[DFT-PBEsol] Pb₅CdTe₆ (C2/m, No. 12), +2% [100] uniaxial strain, lateral dimensions fixed: mean nearest-neighbour distance = 3.130 Å, shortest Cd–neighbor distance in the first coordination shell = 3.055 Å, longest Cd bond length in the first coordination shell = 3.134 Å
[DFT-PBEsol] In₂AlGaO₆ (R3, No. 146), biaxially strained by +2% in the (0001) plane, cell otherwise fixed: mean nearest-neighbour distance = 1.984 Å, shortest Ga–neighbor distance in the first coordination shell = 1.971 Å, longest Ga bond length in the first coordination shell = 2.138 Å
[DFT-PBEsol] RuNiAl₄ (R-3m, No. 166), biaxially strained by +3% in the (10-10) plane, cell otherwise fixed: mean nearest-neighbour distance = 2.506 Å, shortest Ru–neighbor distance in the first coordination shell = 2.521 Å, longest Ru bond length in the first coordination shell = 2.601 Å
[DFT (LDA)] FeBi₂Se₄, sheet, strained +6% along both in-plane axes: mean nearest-neighbour distance = 2.766 Å, thickness t measured between outermost atomic centres = 9.230 Å, shortest Fe–neighbor distance in the first coordination shell = 2.679 Å, longest Fe bond length in the first coordination shell = 2.679 Å
[PBE+D3(BJ)] Zn₂PBr (R3m, No. 160), lattice fixed to that of Zn₂AsBr: mean nearest-neighbour distance = 2.397 Å, mean distance d_avg of the 4 nearest atoms from the P site = 2.353 Å
[DFT-PBE] Zr₇C₃N₄ (C2/m, No. 12), biaxially strained by +1.6% in the (001) plane, cell otherwise fixed: mean nearest-neighbour distance = 2.329 Å, shortest N–neighbor distance in the first coordination shell = 2.324 Å, longest N bond length in the first coordination shell = 2.385 Å
[DFT-PBE] Co2AgCu (P-6m2) (remark: doubtful): mean nearest-neighbour distance = 2.569 Å
[DFT-PBE] HfTiO4 (Pmmm), +6.75% shear strain between [100] and [010]: mean nearest-neighbour distance = 2.007 Å, shortest Ti–neighbor distance in the first coordination shell = 1.958 Å, longest Ti bond length in the first coordination shell = 2.064 Å
[DFT-PBEsol] AuLi2AsSe4 (P-42m), on the lattice of AuLi2AsS4: mean nearest-neighbour distance = 2.345 Å, mean distance d_avg of the 4 nearest atoms from the Se site = 2.367 Å
[DFT-PBE] zinc-blende BeS (F-43m), -3% uniaxial strain along [001], other dimensions held: mean nearest-neighbour distance = 2.091 Å, shortest Be–neighbor distance in the first coordination shell = 2.091 Å, longest Be bond length in the first coordination shell = 2.091 Å
[DFT (LDA)] BiSbSe3, sheet: mean nearest-neighbour distance = 2.812 Å, thickness t measured between outermost atomic centres = 6.917 Å, a-axis lattice constant = 4.024 Å, unit-cell edge length b = 6.987 Å, first-shell ⟨d⟩ at the Se site = 2.896 Å
[DFT-PBE] Cd₄SSeTe₂ (Pm, No. 6), +1% [010] uniaxial strain, lateral dimensions fixed: mean nearest-neighbour distance = 2.676 Å, shortest Te–neighbor distance in the first coordination shell = 2.806 Å, longest Te bond length in the first coordination shell = 2.866 Å
[DFT (LDA)] YSc₂N₃ (C2/m, No. 12), +1.5% [010] uniaxial strain, lateral dimensions fixed: mean nearest-neighbour distance = 2.257 Å, shortest Sc–neighbor distance in the first coordination shell = 2.231 Å, longest Sc bond length in the first coordination shell = 2.303 Å
[DFT-PBEsol] Ir₂TlPb₂ (P-3m1, No. 164), +2.4% [0001] uniaxial strain, lateral dimensions fixed: mean nearest-neighbour distance = 2.858 Å, shortest Pb–neighbor distance in the first coordination shell = 2.857 Å, longest Pb bond length in the first coordination shell = 3.342 Å
[DFT-PBE] B3 AlSb, lattice fixed to that of GaSb: mean nearest-neighbour distance = 2.692 Å, mean distance d_avg of the 4 nearest atoms from the Al site = 2.692 Å
[DFT-PBE] K₈LiAlP₄ (C2/m, No. 12), biaxially strained by +1.5% in the (010) plane, cell otherwise fixed: mean nearest-neighbour distance = 2.862 Å, shortest P–neighbor distance in the first coordination shell = 2.205 Å, longest P bond length in the first coordination shell = 2.366 Å
[DFT-PBEsol] LiH2OCl (Cmcm), on the lattice of LiH2OBr: mean nearest-neighbour distance = 1.448 Å, mean distance d_avg of the 2 nearest atoms from the Cl site = 2.190 Å
[DFT-PBE] LaIr5 (P6/mmm), on the lattice of LaNi5: mean nearest-neighbour distance = 2.531 Å, first-shell ⟨d⟩ at the Ir site = 2.473 Å
[DFT-PBEsol] In₄SbBi₃ (Amm2, No. 38), +1.6% [010] uniaxial strain, lateral dimensions fixed: mean nearest-neighbour distance = 3.078 Å, shortest Sb–neighbor distance in the first coordination shell = 3.016 Å, longest Sb bond length in the first coordination shell = 3.056 Å
[DFT-PBEsol] CuClBr, sheet: mean nearest-neighbour distance = 2.443 Å, thickness t measured between outermost atomic centres = 2.764 Å, a-axis lattice constant = 3.536 Å, mean distance d_avg of the 6 nearest atoms from the Cu site = 2.468 Å
[DFT-PBEsol] Cu₂InGaO₄ (P-3m1, No. 164), under +1.5% shear between [11-20] and [1-100]: mean nearest-neighbour distance = 1.897 Å, shortest O–neighbor distance in the first coordination shell = 1.833 Å, longest O bond length in the first coordination shell = 2.061 Å
[DFT-PBEsol] ZrSnSe4, sheet, -1.6% biaxial strain in its plane: mean nearest-neighbour distance = 2.675 Å, thickness t measured between outermost atomic centres = 3.252 Å, shortest Se–neighbor distance in the first coordination shell = 2.665 Å, longest Se bond length in the first coordination shell = 2.763 Å
[DFT-PBEsol] SrAg2Si2 (I4/mmm), +2% biaxial strain in the (001) plane, other dimensions held: mean nearest-neighbour distance = 2.663 Å, shortest Sr–neighbor distance in the first coordination shell = 3.345 Å, longest Sr bond length in the first coordination shell = 3.409 Å
[DFT-PBE] TiSSe, sheet, on the lattice of SnSSe: mean nearest-neighbour distance = 2.539 Å, thickness t measured between outermost atomic centres = 2.688 Å, mean distance d_avg of the 6 nearest atoms from the Ti site = 2.569 Å